DFT results

Formula, Space group, System, Functional, Remark, Result
amorphous Si₃N₄ with 4.3 NH₂ and 4.3 NH per 100 Å² of surface, -, "HfCl4 adsorbed on a full inhibitor layer of benzenethiol (bound by PhSH + NH2* → C6H5S* + NH3; 3.4 per nm²), less one molecule per cell,, slab cell with a surface area of 1.16 nm²", rev-vdW-DF2//r2SCAN+rVV10, not checked against measurements; one patch of a glass that a learned potential made; the slab has a lower form, "molecular E_ads, negative for exothermic adsorption -1.14 eV"
"silicon dangling bond with two N neighbors and one O neighbor, near the interface between Si(001) and Si₂N₂O", -, "3.5 Å into the amorphous Si2N2O from interface 1, total charge 0, reaction: Si-H + H2O → Si-OH + H2", r2SCAN+rVV10, one path at one site in one model; not checked against measurements, Ea (forward) 1.64 eV; reverse reaction barrier 1.74 eV; ΔE_rxn -0.11 eV
bare W(110), -, "HfCl4 adsorbed on a full inhibitor layer of acetylacetone (enol) (bound by Hacac → C5H7O2* + ½ H2; 2.7 per nm²), less one molecule per cell,, 1.48 nm² cell", transition-state theory on optB88-vdW//r2SCAN+rVV10, not checked against measurements; with estimated vibrations, "Arrhenius activation energy Ea,des for desorption of the intact molecule, T = 250 °C 2.54 eV; log10 of the rate coefficient for molecular desorption in s⁻¹ at 150 °C -12.0; log10 of the rate coefficient for molecular desorption in s⁻¹ at 250 °C -6.2; log10 of the rate coefficient for molecular desorption in s⁻¹ at 350 °C -2.3"
ordered Hf₀.₅Zr₀.₅O₂, Pc, "complex formed by a carbon atom occupying an oxygen lattice site and a fluorine atom occupying an oxygen lattice site, chemically ordered alloy, most stable configuration at every charge state", HSE06 hybrid DFT, not checked against measurements, lowest principal elastic dipole moment at charge -1 and EF = Ev (positive sign: defect expands the lattice) 2.5 eV; second-largest principal value of the elastic dipole tensor Pij at q = -1 with the Fermi level at the valence band edge (positive sign for expansion) 12.1 eV; largest principal value of the elastic dipole tensor in charge state -1 with the Fermi level at the VBM (positive for lattice expansion) 14.5 eV
Si₃₀C₁₀O₅₅H₃₀ model of organosilicate glass (SiCOH) with a methyl-to-silicon ratio of 1:3, -, "one He atom, bottleneck in one glass cell, ring composition 11 Si + 11 O, center-to-nearest-atom distance 1.78 Å in the unperturbed host, shortest contact r(He···H) = 2.09 Å", PBE0-D3(BJ) on r2SCAN+rVV10 geometries, not checked against measurements; the glass is a bond-switching model, "permeation barrier (highest point on the lowest-barrier path through the glass, relative to the free gas) 0.20 eV; diffusion energy barrier ΔE_diff (top of the easiest pathway through the glass, with the lowest-energy site as zero) 0.24 eV"
gas-phase dissociation HfF4(thf)⁻ → HfF4⁻ + THF, -, thf: tetrahydrofuran, ωB97M-V//ωB97X-D3(BJ), not checked against measurements; the ion is at best metastable; a dipole-bound anion wouldn't show in this basis, dissociation energy D_0 0.27 eV
N₂O(ads) on bare monoclinic-phase HfO₂(1̄11), -, "intact molecule, surface coverage 0.76 nm^-2", rev-vdW-DF2//r2SCAN+rVV10, -, "energy of adsorption, negative when adsorption is favorable -0.42 eV"
Ta at the Σ13 (431)[-111] symmetric tilt grain boundary in bcc Mo, -, "substituting for Mo, 0.99 solute atoms per nm²", r2SCAN + Landauer transport, this method missed its lab check on pure metals' clean boundaries; may not be converged, solute-induced increase in specific grain boundary resistance 0.002 fΩ m²; resistance-area product 0.813 fΩ m²; average electron reflection coefficient 49.1 %; area-normalized Landauer conductance 0.6036 ×10¹⁵ S/m²
ReOF₃ + O⁻ channel of DEA to gaseous ReO₂F₃, -, -, B2GP-PLYP-D3(BJ)//ωB97X-D3(BJ), not checked against measurements, 0 K thermochemical threshold energy 4.67 eV
MoC, P-6m2, "Cu migration by the vacancy mechanism, on Mo's site, paired with a vacancy of Mo", r2SCAN meta-GGA, -, copper Bader net charge in the minimum-energy state 0.54 e; magnetic moment of Cu in the lowest-energy state 0.0 Bohr magnetons; relaxation volume in the lowest-energy state -1.9 Å^3; shortest Cu-C distance in the lowest-energy state 2.08 Å
Ga_Al substitutional defect at the 180° DW on (112̄0) in wz-AlN, -, "armchair-oriented inversion boundary, net defect charge 0 e, 107 Å² of interface per defect", r2SCAN+rVV10, not checked against measurements, domain-wall binding energy of the defect (positive = bound) 0.002 eV; abs(ΔE) between the two domains 0.000 eV
gas-phase reaction In(NMe2)(OH)2 → In(NMe2)(OH) + OH, -, -, PBE0-D3(BJ), not checked against measurements, "bond dissociation enthalpy at 298 K 330.7 kJ mol⁻¹; reaction entropy change at 298 K, 1 bar 156 J/(mol K)"
polar Pca2₁ phase of Hf₀.₅Zr₀.₅O₂ with 6.25 cat.% Ti, -, "film orientation (111), biaxial strain +2%, one Hf₁₅Zr₁₅Ti₂O₆₄ SQS, switching path: uniform, polar ↔ spacer layer swap", DFT (PBEsol), not checked against measurements, energy difference between the reversed and initial states at fixed dopant positions 0.0 meV per formula unit; half of the polarisation reversal 2P_s along the c-axis 45.7 μC/cm2
am-InGaZnO₄, -, "O atom (bonded to 2 In and 1 Zn; 3.52 Å from the defect) at an O vacancy holding one H (charge -1; as H on metal; the missing O was bonded to 1 In, 1 Ga and 1 Zn; nearest metals In at 1.8 Å, Zn at 1.9 Å, Ga at 2.1 Å, In at 2.7 Å and In at 3.5 Å)", r2SCAN meta-GGA, "such values missed their lab check; a learned potential made the glass; it may ionize in a larger cell; metals trap two of the electrons, and in HSE06 such forms are almost never as stable as charge +1", ¹⁷O C_Q 4.68 MHz; EFG asymmetry parameter η 0.08
clean (0001) surface of Ru, -, "reaction F* + BF2* → BF3 (ligand's removal by a reducing agent's fragment; following BF3 → BF2* + F*; the grafted B is bonded to one Ru of the surface), lateral cell area of 1.01 nm²", transition-state theory on RPBE//r2SCAN+rVV10, not checked against measurements, lg(k/s⁻¹) at 100 °C 9.9; lg(k/s⁻¹) at 200 °C 10.4; lg(k/s⁻¹) at 300 °C 10.7; lg(k/s⁻¹) at 400 °C 10.9
4H-SiC, -, "complex formed by an arsenic atom occupying a silicon lattice site and a carbon vacancy, 4H polytype, charge 0, spin 1/2, on the hexagonal site of Si and the quasi-cubic site of C, about Cs symmetry, nucleus: Si with 4 C at 1.88 to 1.89 Å, 3.05 Å from the atom with the most spin", DD-PBE0 on HSE06 geometries, the isotropic part lacks core polarization, ²⁹Si a_iso -26.2 MHz; ²⁹Si anisotropic hyperfine parameter b (with A∥ = a + 2b) -2.89 MHz
Si(001)-2×1 with adsorbed H on all spectator sites, -, "band of the Si-C stretch of CH3 bonded to Si (mixed with the wag of SiH2 bonded to C and Ge; one mode per cell) at the reacting site after the step SiH3CH3(g) → SiH2CH3* + H* (at the two atoms of one dimer (bare Ge and bare Ge)), A_cell = 2.4 nm²", r2SCAN+rVV10, "not checked against measurements; this method's intensities are noisy on Si and Ge, and weak ones by twofold or more; the product may have lower forms", out-of-plane IR intensity per cell 13 km/mol
"NiSi(010) surface step CH₃CHC(ad) → CH₂CHC(ad) + H(ad) (Ni/Si-terminated, cell edges b < a < c)", -, -, rev-vdW-DF2, -, "C–H distance in the transition state, breaking bond 1.60 Å; TS imaginary mode frequency with a frozen slab (absolute value) 806 cm^-1; q_ads(TS), net Bader charge -1.51 e; zero-point energy correction to the forward activation energy -0.14 eV"
gaseous GaS⁺, -, cation of: gallium monosulfide, ωB97M-V//ωB97X-D3(BJ), -, spin multiplicity of the lowest electronic state 3
α-Sb₂Te₃, -, "iodine atom occupying a tellurium lattice site, substitutional on Wyckoff site 6c, surrounded by 3 antimony atoms at a mean 3.00 Å, atoms taken from and returned to the pure elements", HSE06 hybrid DFT, an unsure finite-size correction; not checked against measurements, defect formation energy at mid-gap 0.08 eV; stable charge state q at midgap EF 1 e; formation energy E_f of the defect with charge +1 for a Fermi level at the top of the valence band -0.13 eV
vapor-phase conversion of TaCl₅ to Ta(N(CH₃)₂)Cl₄ by ligand exchange with SiH₃N(CH₃)₂ (byproduct SiH₃Cl), -, -, ωB97X-D3(BJ), -, "Δ‡S at 298 K and 1 bar (singlet PES, referenced to separated reactants) -204.0 J/(mol K); vibrational zero-point component of Δ‡H on the singlet PES referenced to the separated reactants 9.4 kJ mol⁻¹"
"GaN (wurtzite), Sc content 50% of all cation sites, Sc in alternate (0001) layers only", -, "zero stress, Ga₂₄Sc₂₄N₄₈ supercell, homogeneous polarization switching via the layered hexagonal phase", r2SCAN+rVV10, -, half of the polarisation reversal 2P_s along the c-axis 107.6 μC/cm2; mean anion displacement relative to the cations 1.152 Å; effective anion charge averaged over the switching path -2.98 e
C₂H₅ adsorbed on the Rh(211) surface, -, -, r2SCAN+rVV10//rev-vdW-DF2, the same calculation in rev-vdW-DF2 missed its lab check; the slab's lower magnetic state isn't used, formation energy ΔEf with respect to gaseous CH₄ and H₂ 0.56 eV
amorphous SiBCN with 8% H (modelled as Si28B24N54C8H10), -, "reaction B-N + H2O → B-OH + H-N of one molecule with one B-N bond, at one 1.51 Å bond picked as typical, with the attacked B bonded to 2 N and 1 C, and the leaving N to 1 B and 2 Si at angles of 124° and 140° to the bond, with the molecule beside it, before it reacts", r2SCAN+rVV10, the glass is a bond-switching model, B–N distance for the scissile bond (attacked to departing atom) 1.50 Å; distance between the attacked B and the O of the molecule 3.34 Å; distance between the O of the molecule and the transferred H 0.99 Å; N(leaving)–H(transferred) distance 3.62 Å
CoSi₂(111) slab with one Mo atom substituted at the Co site 0.7 Å below its Si-terminated surface, -, -, BEEF-vdW on rescaled rev-vdW-DF2 geometries, "the same calculation in rev-vdW-DF2 missed its lab check on pure metals; the thin clean slab is slightly more stable with its upper planes slid; reference state: a whole plane shifted sideways, so it may depend on the slab's size", segregation energy ΔE_seg referenced to a like site 3.8 Å beneath the surface (negative values favour this site) -0.68 eV
a-MoO₃ surface (4.1 OH nm⁻²) representing the native oxide of molybdenum, -, "reaction O-H* + Hf(NMe2)4 → O-Hf(NMe2)3* + HNMe2 (Hf(NMe2)4 = tetrakis(dimethylamido)hafnium) at a full inhibitor layer of ethanol (bound by EtOH + OH* → C2H5O* + H2O; 3.4 per nm²), lateral cell area 1.46 nm², under 10 Pa of gas", transition-state theory on r2SCAN+rVV10, "not checked against measurements; a structure isn't fully relaxed; from a constrained structure, not a true saddle; may be too low, as electrons probably enter the slab's coarsely sampled conduction band; one patch of a glass that a learned potential made; with estimated vibrations", "log10 of the net turnover frequency in s⁻¹ at 150 °C, neglecting competing reactions 2.6; log10 of the net turnover frequency in s⁻¹ at 250 °C, neglecting competing reactions 3.9; log10 of the net turnover frequency in s⁻¹ at 350 °C, neglecting competing reactions 3.6"
"Si–O hydrolysis (cluster: Si(OH)₃-OSi(OH)₃, model for: SiO₂, reagent and solvent: water)", -, "associative pathway in pure water, 3 extra explicit H2O", DLPNO-CCSD(T)/CBS//B3LYP-D4 plus ωB97M-V/SMD solvation, this method missed its lab check, "ΔG‡(25 °C, largest rise from reactants or any earlier minimum) 92.7 kJ mol⁻¹; log10 k (Eyring, per bond, k in s⁻¹, 25 °C, pure water) -3.5"
the gas-phase protolysis WOF4 + HCl → WOClF3 + HF, -, -, transition-state theory with Eckart tunneling on ωB97M-V//ωB97X-D3(BJ), this method missed its lab check on rates, log10 of the reaction efficiency k/k_coll at 100 °C in the high-pressure limit -10.9; log10 of the reaction efficiency k/k_coll at 200 °C in the high-pressure limit -9.4; log10 of the reaction efficiency k/k_coll at 300 °C in the high-pressure limit -8.4; log10 of the reaction efficiency k/k_coll at 400 °C in the high-pressure limit -7.7
clean C54-TiSi₂(001), -, "RuO4 adsorbed, slab cell with a surface area of 1.57 nm²", transition-state theory on r2SCAN+rVV10, not checked against measurements; includes a rearrangement of the surface; the adsorbed molecule has a nearly broken bond; the slab has a lower form, "Arrhenius activation energy Ea,des for desorption of the intact molecule, T = 250 °C 7.39 eV; log10 of the desorption prefactor of the molecularly adsorbed species in s⁻¹ at 250 °C 17.7; log10 of the rate coefficient for molecular desorption in s⁻¹ at 150 °C -70.4; log10 of the rate coefficient for molecular desorption in s⁻¹ at 250 °C -53.5; log10 of the rate coefficient for molecular desorption in s⁻¹ at 350 °C -42.1; log10 of the rate coefficient for molecular desorption in s⁻¹ at 450 °C -33.9"
an isolated pair of neutral P and Ni atoms, -, "lowest electronic state found, head-on collision, by centre-of-mass energy", scalar-relativistic LDA, not checked against measurements, distance of closest approach at 1000 eV 0.4646 Å; distance of closest approach at 3000 eV 0.3112 Å
MeCN adsorbed on α-cristobalite SiO2(101) with 4.9 single silanols per nm², -, "intact molecule, surface coverage 0.61 nm^-2", rev-vdW-DF2//r2SCAN+rVV10, the same calculation in r2SCAN+rVV10 missed its lab check, "energy of adsorption, negative when adsorption is favorable -0.64 eV"
Ge-I, -, "complex formed by a silicon substitutional and the fluorine interstitial, at the measured lattice, charge -1, atom: Ge with 1 Si at 2.41 Å, 3 Ge at 2.43 to 2.48 Å and 1 F at 2.74 Å, 2.4 Å from the defect", PBEsol ΔSCF on r2SCAN geometries, such values missed their lab check; one k-point can split like atoms by about 0.3 eV, Ge 2p XPS chemical shift relative to the defect-free host -0.37 eV